Rh5GaS8 in F222, N substituting for S (next to 1 Ga and 3 Rh), 1 in 16; HSE06; energy of substitution 3.12 eV
AlZn2Te4 in P-42m, tetragonal, nickel atom occupying a zinc lattice site, 1 in every 8 substituted; GGA-PBEsol; energy of substitution 0.76 eV
ordered GaP0.625As0.375 in P1, triclinic, germanium atom occupying an arsenic lattice site (site 3 of 3), 1 in every 6 substituted; vdW-DF-C09 (remark: doubtful: it includes the strain energy of another functional's geometry); energy of substitution 1.11 eV
ordered GaP0.5As0.25Sb0.25 in P2221, orthorhombic, tin atom occupying an arsenic lattice site, 1 in every 4 substituted; MACE-MPA-0 (machine-learned potential); energy of substitution 1.15 eV
Co3Si in Fm-3m, Ge substituting for Si, 1 in 8; r²SCAN; energy of substitution 0.91 eV
In2AgAsS2 in I-4m2, tetragonal, tellurium atom occupying an arsenic lattice site, 1 in every 5 substituted; HSE06 (remark: doubtful: it includes the strain energy of another functional's geometry); energy of substitution 0.86 eV
double perovskite OsNiBa2O6, rubidium atom occupying a barium lattice site, 1 in every 8 substituted; vdW-DF-cx (remark: doubtful: it includes the strain energy of another functional's geometry); energy of substitution 3.38 eV
Sn2As2Se5 in P-3m1, Bi substituting for Se (next to 3 As), 1 in 20; LDA (remark: doubtful: it includes the strain energy of another functional's geometry); energy of substitution 0.40 eV
Ge2SiC in Pm, monoclinic, gallium atom occupying a silicon lattice site (next to 3 C), 1 in every 6 substituted; SG4 (remark: doubtful: it includes the strain energy of another functional's geometry); energy of substitution -0.06 eV
ordered Cd0.25Zn0.75Se0.5Te0.5 in Pmm2, orthorhombic, chlorine atom occupying a selenium lattice site (next to 4 Zn), 1 in every 8 substituted; HSE06; energy of substitution 1.40 eV
TaFeMn2O6 in R3, rhombohedral, chromium atom occupying a manganese lattice site (site 1 of 2), 1 in every 8 substituted; r²SCAN+rVV10 (remark: doubtful: it includes the strain energy of another functional's geometry); energy of substitution -0.20 eV
Ga3Zn3Hf in R-3m, rhombohedral, cadmium atom occupying a gallium lattice site, 1 in every 12 substituted; PET-MAD-S 1.6 (machine-learned potential); energy of substitution 0.75 eV
ordered In0.6Ga0.4As0.4Sb0.6 in R3m, rhombohedral, tellurium atom occupying an arsenic lattice site (next to 4 In), 1 in every 8 substituted; r²SCAN+SOC (remark: doubtful: it includes the strain energy of another functional's geometry); energy of substitution 0.41 eV
hexagonal InGaO3 in P63/mmc, V substituting for Ga, 1 in 6; HSE06 (remark: doubtful: it includes the strain energy of another functional's geometry); energy of substitution -1.56 eV
chalcopyrite CuGaTe2 in I-42d, As substituting for Cu, 1 in 8; r²SCAN+D3(BJ)-ATM; energy of substitution 2.19 eV
Nb2Ta3C2N3 in P3m1, trigonal, ruthenium atom occupying a tantalum lattice site (site 1 of 3), 1 in every 12 substituted; r²SCAN+SOC (remark: doubtful: it includes the strain energy of another functional's geometry); energy of substitution 1.23 eV
Au4Sr5Ge in P4/mmm, tetragonal, lanthanum atom occupying a strontium lattice site (site 3 of 3), 1 in every 20 substituted; GGA-PBEsol (remark: doubtful); energy of substitution -0.30 eV
R-Nb2O5, selenium atom occupying an oxygen lattice site (next to 3 Nb), 1 in every 30 substituted; MACE-MPA-0 (machine-learned potential); energy of substitution 4.89 eV
Cu3N in Pm-3m, cubic, molybdenum atom occupying a copper lattice site, 1 in every 24 substituted; HSE06; energy of substitution 2.51 eV
Ta2O5 in Cmmm, orthorhombic, iridium atom occupying a tantalum lattice site, 1 in every 8 substituted; r²SCAN+D3(BJ); energy of substitution 9.14 eV
Fr2CdSe2 in Ibam, Al substituting for Cd, 1 in 6; r²SCAN+D4 (remark: doubtful: it includes the strain energy of another functional's geometry); energy of substitution 0.54 eV
L12 AuCu3 in Pm-3m, Fe substituting for Cu, 1 in 24; MACE-MPA-0 (machine-learned potential); energy of substitution 0.71 eV
Sc4NS in C2/m, monoclinic, boron atom occupying a nitrogen lattice site, 1 in every 6 substituted; HSE06; energy of substitution 2.77 eV
BaTiO3 in C2221, Sc substituting for Ti (site 2 of 2), 1 in 6; r²SCAN+D3(BJ); energy of substitution 1.72 eV
Pt5Al3 in Pbam, Au substituting for Pt (next to 5 Al and 7 Pt), 1 in 20; r²SCAN+rVV10; energy of substitution 1.14 eV
ordered Hf0.5Ti0.5SeTe in P3m1, trigonal, bismuth atom occupying a tellurium lattice site (site 2 of 4), 1 in every 12 substituted; rVV10; energy of substitution 1.17 eV
GaIn6P5As2 in Cm, monoclinic, antimony atom occupying an arsenic lattice site (site 1 of 2), 1 in every 6 substituted; HSE06 (remark: doubtful: it includes the strain energy of another functional's geometry); energy of substitution 0.65 eV
Al5Mo in P6322, hexagonal, copper atom occupying a molybdenum lattice site, 1 in every 8 substituted; r²SCAN (remark: doubtful); energy of substitution 2.23 eV
α-CdCs2I4 in P21/m, monoclinic, indium atom occupying a cadmium lattice site, 1 in every 4 substituted; r²SCAN+D3(BJ)-ATM; energy of substitution 1.05 eV
rutile VO2 in P42/mnm, La substituting for V, 1 in 8; LDA (remark: doubtful: it includes the strain energy of another functional's geometry); energy of substitution 0.47 eV
Au6NiMg in P4/mmm, tetragonal, silver atom occupying a nickel lattice site, 1 in every 4 substituted; HSE06; energy of substitution -0.74 eV
Cu7Ag in P2/m, monoclinic, gold atom occupying a copper lattice site (site 5 of 5), 1 in every 28 substituted; BEEF-vdW (remark: doubtful: it includes the strain energy of another functional's geometry); energy of substitution -0.11 eV